{"compound": "Tl₅TiF₉", "space_group": "Pmc2₁", "method": "r²SCAN", "bulk modulus [GPa]": 28}